[r²SCAN+rVV10] AgO in C2/m: ρ = 7.94 g/cc, energy above the convex hull of competing phases = 20 meV/atom, atomization energy per atom = 3.18 eV atom⁻¹, density of states at the Fermi energy = 0.23 per eV per atom; vs experiment: AgO (P21/c): density = 7.483 g/cm³ (298 K)
[GGA-PBEsol] ZrNbZn₄ in F-43m: ρ = 8.09 g/cc, density of states at the Fermi energy = 0.96 per eV per atom
[r²SCAN+rVV10] α-CuAlCl₄: net magnetic moment μ = 0.00 μB/atom
[r²SCAN] bismuthinite (Bi₂S₃) in Pnma: electronic dielectric constant = 11.89; vs experiment: electronic permittivity = 10.9 (orthorhombic)
[r²SCAN+rVV10] CaMg₅TlF in P4/nmm: charge-current spin polarization P_j (majority spin positive) = 0.0 %, √⟨v_F²⟩ = 9.03 10⁵ m/s, resistivity–mean free path product = 19.8 10⁻¹⁶ Ω m², best-axis ρλ product = 13.3 10⁻¹⁶ Ω m², maximum plasma frequency over all directions = 6.16 eV
[r²SCAN+rVV10] Ba₆N₃H₂I in P-3m1: ρ = 5.28 g/cc, energy above the convex hull of competing phases = 19 meV/atom, atomization energy per atom = 3.73 eV atom⁻¹
[r²SCAN] KCu₃S₃ in P-62m: calculated electronic band gap = 0.00 eV
[rev-vdW-DF2] β-BiI in C2/m: E_f = -0.28 eV atom⁻¹; vs experiment: formation enthalpy = -13.33 kcal/mol (298 K)
[r²SCAN+rVV10] HgPb₅Bi₂ in Pmm2: E_f = 0.05 eV atom⁻¹
[HSE] BaHg(SCN)₄ in I-4: calculated min. direct gap = 3.43 eV
[r²SCAN] ScCo₃B₂ in P6/mmm: chroma in the L*a*b* color space = 6, CIELAB lightness = 77, a* = 2, b* value = 6, lowest of the three principal plasma energies = 1.92 eV, planar-surface α_s = 44 %
[r²SCAN] LiSr(CO3)F in P-6 (remark: without LO-TO splitting): top zone-centre optical mode = 1453 1/cm
[time-dependent r²SCAN] BC2N in R3m: position of the main maximum of −Im(1/ε) in TD-DFT = 33.1 eV
[r²SCAN] Li₃TmZn₅ in P-3m1: shear modulus = 32 GPa, Young's modulus of elasticity = 80 GPa
[HSE] NaYO₂ in P6₃/mmc: calculated electronic band gap = 5.52 eV
[GGA-PBEsol] Ca2Pd in P-62m: ρ = 3.98 g/cc, density of states at the Fermi energy = 0.48 per eV per atom
[a calculation of effective masses (r²SCAN on HSE06+D3's structure, without spin-orbit coupling)] SbSeI in Pnma: effective hole mass m_h* along the direction of smallest mass = 0.75 m_e, largest principal effective mass of holes = 1.22 m_e, vertical energy spacing from the valence band edge to the next band below = 0.08 eV, minimum energy separation to the next conduction band for states near the CBM = 0.00 eV, minimum energy spacing between the highest and second-highest valence bands near the band edge = 0.00 eV, limited m*_DOS for electrons (r2SCAN) = 0.92 m_e
[GGA-PBEsol] AuCdSb in F-43m: E_f = -0.12 eV atom⁻¹
[r²SCAN] FeAs₂P₂ in C222₁: E_f = -0.11 eV atom⁻¹
[GGA-PBEsol] Be2Al2S5 in C2: static dielectric constant = 7.9
[GGA-PBEsol] SmBiV2O8 in I-4m2: static dielectric constant = 22.1
[r²SCAN+rVV10] distorted perovskite CaHfS₃: m_e* = 0.52 m_e
[r²SCAN] PbZrO₃ in R-3: net magnetic moment μ = 0.00 μB/atom
[r²SCAN+rVV10] defect chalcopyrite ZnGa₂Te₄: ρ = 5.64 g/cc, energy above the convex hull of competing phases = -17 meV/atom, atomization energy per atom = 2.98 eV atom⁻¹; vs experiment: density = 5.67 g/cm³ (defect chalcopyrite, structure type marked uncertain)